[r2SCAN] amorphous InGaZnO4 of low density (5.24 g/cm³), O atom (bonded to 1 Ga and 2 Zn at 1.82 to 2.07 Å), defect-free, quenched sample 6 (remark: such values missed their lab check; a learned potential made the glass): ¹⁷O C_Q = 4.56 MHz, asymmetry ηQ of the quadrupole coupling tensor = 0.22